First-principles data

reaction Rh(MeCp)* + O* → Rh* + cyclo[C(CH3)(O)CHCHCHCH]* on Rh(100)
functional: rev-vdW-DF2
remark: the saddle is only one stage's, and another may be higher; DFT didn't follow the whole path
TS Rh···C distance (bond cleavage): 2.10 Å
TS C···O distance (bond formation): 2.02 Å
TS imaginary mode frequency with a frozen slab (absolute value): 293 1/cm
net charge on the adsorbate at the saddle point (Bader partitioning): -0.50 e
change in forward activation energy on including zero-point energy: 0.05 eV